[HSE06 on r2SCAN geometries] amorphous mixed oxide of indium, gallium and zinc in the atomic proportions 3:1:2, O atom (bonded to 2 In and 2 Zn; 3.76 Å from the defect) at interstitial H (charge +1; as a hydroxyl; nearest metals In at 2.6 Å, In at 2.7 Å, In at 2.7 Å, Zn at 2.9 Å and Ga at 3.0 Å) (remark: such values missed their lab check; a learned potential made the glass; the structure isn't a minimum in HSE06): quadrupole coupling C_Q of ¹⁷O = 2.57 MHz
[scalar-relativistic MP2] neutral P atom interacting with a neutral Os atom in vacuum, lowest state identified, atoms colliding head-on, vs. initial relative kinetic energy (remark: not checked against measurements; lacks spin-orbit coupling, which matters here): distance of closest approach (at 1 eV) = 1.597 Å, distance of closest approach (at 3 eV) = 1.550 Å, distance of closest approach (at 10 eV) = 1.445 Å, distance of closest approach (at 30 eV) = 1.275 Å, distance of closest approach (at 100 eV) = 1.037 Å, distance of closest approach (at 300 eV) = 0.811 Å
[DFT-HSE06] free-standing 1T-PtS2 monolayer with Ir at the Pt site (remark: such values missed their lab check): transition level above valence band (+1/0) = -0.07 eV, transition level below conduction band (+1/0) = 2.76 eV, transition level relative to the vacuum level (+1/0) = -7.09 eV, transition level above valence band (0/-1) = 1.07 eV, transition level below conduction band (0/-1) = 1.62 eV, transition level relative to the vacuum level (0/-1) = -5.95 eV
[harmonic transition-state theory on optB88-vdW//rev-vdW-DF2] the reaction H2* → 2 H* on Ru(0001) precovered with 2.9 tmm per nm², 1.02 nm² cell, tmm: trimethylenemethane (remark: the same calculation in rev-vdW-DF2 missed its lab check on clean surfaces' barriers; an adsorbed state may be short-lived): log10 of the forward rate constant in s⁻¹ (200 °C) = 12.7, log10 of the forward rate constant in s⁻¹ (300 °C) = 12.7, log10 of the forward rate constant in s⁻¹ (400 °C) = 12.8
[DFT-PBEsol] tetragonal (P42/nmc) phase of HfO2 doped with Be on 3.12% of cation sites, with 1.56% of the O sites vacant for charge compensation, in-plane lattice fixed to the polar phase's (111) plane at 0% biaxial strain, most stable orientation of this phase, one Hf31BeO63 special quasirandom structure (remark: not checked against measurements; the tetragonal cell is distorted, and is tetragonal only on average; the atoms moved further after the cell was relaxed, which leaves some stress): mean optical permittivity = 5.05
[r2SCAN+rVV10//rev-vdW-DF2] Zn(C2H5)2/Mo(110) (remark: the same calculation in rev-vdW-DF2 missed its lab check; some starts fell apart, so it may be short-lived): adsorption energy (negative if bound) = -2.01 eV, formation energy (against Zn(s), CH4(g) and H2(g)) = 2.21 eV
[DD-RSH-CAM] YAG (Y3Al5O12) (Ia-3d), W on Al's site, on the 16a site with 6 O neighbours at a mean 1.92 Å (remark: a charge may not be stable; the carriers may be the host's own): lowest stable charge = -3 e
[B3LYP-D4/C-PCM] third intermediate in the aqueous cleavage of the Si-N bond of Si(NHSiH3)(NH2)2-NH2 (a cluster model of silicon nitride) by water, 3 further explicit waters, in pure water, associative path; at this point: adduct: Si-N distance (bond to the leaving group) = 2.035 Å, Si-O distance (new bond) = 1.615 Å, angle between the new bond and the bond to the leaving group = 91 degrees